Computed values

HSE06 predicts that triclinic Mg9Fe3Al8Si12O48 (#1) has a calculated electronic band gap of 4.11 eV.

r2SCAN gives tetragonal CaIrPN (#129) a bulk modulus B0 of 158 GPa.

r2SCAN+rVV10 predicts that La10C4I15 (P-1) has a mean Bader basin volume V_Bader of La of 23.7 Å3, a mean Bader basin volume V_Bader of C of 16.2 Å3 and a mean Bader basin volume V_Bader of I of 48.3 Å3.

r2SCAN gives cubic Zn-In-Ga-Sn compound ZnInGaSn (#216) a σ_abs/V for a small spherical nanoparticle in water at λ = 400–700 nm of 2.3 μm²/μm³ and a σ_abs/V for a small spherical nanoparticle in water at λ = 700–1350 nm of 0.72 μm²/μm³.

r2SCAN+U predicts that NiPtO4 (I41md) has a saturation magnetisation μ_0M_s of 0.44 T and a spin polarization of the density of states at the Fermi level of 7 %.

r2SCAN+rVV10 predicts that monoclinic ScIBr (#11) has a formation energy relative to the convex hull of 8 meV/atom, a crystal binding energy relative to isolated atoms of 3.92 eV/atom, a density of 4.49 g/cc and a formation energy with SOC of -1.528 eV/atom.

r2SCAN gives tetragonal W-Ru-Pt compound W2RuPt (#123) (remark: metallic, and in good metals electrons carry most of the heat) an electronic heat conductivity λe at 300 K by the Wiedemann–Franz–Lorenz law of 62 W/(m·K), a B/G ratio of 1.83, a longitudinal wave speed cL of 5.55 km s⁻¹, a transverse wave speed cT of 3.12 km s⁻¹, an average speed of sound of 3.47 km s⁻¹, a θ_Debye of 419 K and a minimum lattice thermal conductivity κ_min of 1.1 W/(m·K).

r2SCAN+rVV10 predicts that trigonal sodium calcium bismuth bromide NaCaBiBr6 (#163) has an energy separation between the two highest valence bands of 0.00 eV.

r2SCAN gives tetragonal Zr-Mo-Pt compound Zr2MoPt (#123) a plasma energy of 4.59 eV, a root mean square (RMS) electron velocity on the Fermi surface of 4.84 ×10⁵ m/s, a ρλ of 13.3 ×10⁻¹⁶ Ω m², a min. plasma freq. of 4.27 eV, a maximum plasma energy ħω_p of 4.74 eV and a product of resistivity and electron mean free path along the most favourable axis of 12.0 ×10⁻¹⁶ Ω m².

r2SCAN predicts that orthorhombic Ca-Zn-In compound Ca2Zn3In5 (#72) has an imaginary part of the dielectric constant due to interband transitions at 0.5 eV of 21, an imaginary part of the dielectric constant due to interband transitions at 0.75 eV of 21, an imaginary part of the dielectric constant due to interband transitions at 1 eV of 22, an imaginary part of the dielectric constant due to interband transitions at 1.25 eV of 25, an imaginary part of the dielectric constant due to interband transitions at 1.5 eV of 28 and an imaginary part of the dielectric constant due to interband transitions at 2 eV of 28.

r2SCAN shifted to the HSE06 gap predicts that trigonal potassium bismuth protactinium oxide K3Bi2PaO9 (#164) has a real part of the refractive index at 589 nm with the electric field perpendicular to c of 2.42 and a refractive index nc at 589 nm of 2.43.

HSE06 predicts that orthorhombic cesium silver silicide Cs3AgSi4 (#59) has a calculated smallest direct band-gap energy Eg,dir of 1.82 eV and a bandgap calculated with spin–orbit coupling (SOC) of 1.66 eV.